First-principles data

CeMnI6 in P-31m was studied in r2SCAN+U+rVV10, where its quadrupole coupling size (I) equals 313 MHz and its highest NQR line (I) equals 83.9 MHz.